DFT results

[PET-OMAD-S (machine-learned potential)] Al3GaP2As2 (P-1, #2): mixing enthalpy with respect to P21/m Ga2PAs and P21/m Al2PAs = -4.980 meV atom⁻¹